(101)-oriented alpha-cristobalite SiO2 with 4.9 Q3 Si-OH surface sites per nm², band of the Si-O stretch of O bonded to Ru and Si (one mode per cell) at the reacting site after the step O-H* + RuCpEt(CO)2 → O-Ru(C5H5)(CO)2* + C2H6, supercell cross-section 1.6 nm²; r2SCAN+rVV10 (remark: not checked against measurements; the product may have lower forms); infrared intensity (per cell, field normal to the surface): 330 km/mol